DFT results

When Pb3La9C2 (space group P-3m1, trigonal) is calculated with r²SCAN, the enthalpy of formation is -0.56 eV/atom.
When enargite-type Cu3PS4 is calculated with r²SCAN with the gap of HSE06, with independent particles, the maximum principal index of refraction at λ = 1550 nm is 2.85.
When Sc6GeS5 (space group C2/m, monoclinic) is calculated with r²SCAN, the G is 62 GPa and the Young's modulus of elasticity is 154 GPa.
We ran r²SCAN+U on the MoBa3O6 (1 1 -3) surface (space group P2_1/c, monoclinic) and found that its surface energy per unit area is 0.63 J/m2.
When CuZn2As2O8 (space group P-1, triclinic) is calculated with r²SCAN+U, the enthalpy of formation is -1.49 eV/atom.
We ran HSE06 on Cu3PSe2S2 (space group Pmn2_1, orthorhombic) and found that its calculated direct gap E_g^dir is 1.58 eV.
We ran HSE06 on MnSb2O6 (space group P-31m, trigonal) (remark: without scattering by spins) and found that its κ_ph(300 K) along a from HSE06 Boltzmann transport calculations is 12.20 W/(m K), its phononic thermal conductivity κ_ph parallel to the crystallographic b axis at room temperature from the BTE at the HSE06 level is 12.20 W/(m K), its phonon thermal conductivity along c at room temperature from Boltzmann transport calculations with the HSE06 hybrid functional is 5.03 W/(m K), its average lattice thermal conductivity without isotope scattering at room temperature from the Boltzmann transport equation using HSE06 is 9.85 W/(m K) and its largest principal value of the lattice thermal conductivity tensor at room temperature (HSE06, phonon BTE) is 12.20 W/(m K).
When GaTlSe2 (space group I4/mcm, tetragonal) is calculated with r²SCAN, the net magnetic moment μ is 0.00 μ_B/atom.
We ran r²SCAN with independent particles and HSE06's gap, at long wavelengths on KSbB2O6 (space group Cc, monoclinic) (gap: HSE06, wavelength: 589, thickness: 500) and found that its long-wavelength refractive index (IPA) is 1.67 and its static birefringence Δn (IPA) is 0.082.
We ran r²SCAN on VSeBr (space group I-4m2, tetragonal) and found that its atomic volume is 23.6 Å³ per atom.
When MoLuO4 (space group C2/c, monoclinic) is calculated with HSE06, the atomic volume is 11.7 Å³ per atom.
When NaSn4S8 (space group C2/m) is calculated with r²SCAN+rVV10, the enthalpy of formation is -0.61 eV/atom.
When the Pb4Pt4K3 (1 1 0) surface (space group I-43m, cubic) is calculated with r²SCAN, the surface energy per unit area is 0.48 J/m2.
We ran r²SCAN+D4 on Bi2Se2S (space group R-3m) and found that its lattice thermal conductivity along the most conductive direction at room temperature (BTE, r2SCAN) is 2.94 W/(m K).
When In2ScSe4 (space group R-3m, rhombohedral) is calculated with r²SCAN+rVV10, the crystallographic density D_x is 5.12 g cm⁻³, the energy above the lowest-energy combination of other phases is 107 meV per atom, the cohesive energy of the solid is 3.93 eV/atom and the D(E_F) is 0.53 per eV per atom.
We ran r²SCAN on the (013) surface of BaPt2SnBi (space group P21/m) and found that its work function is 3.62 eV.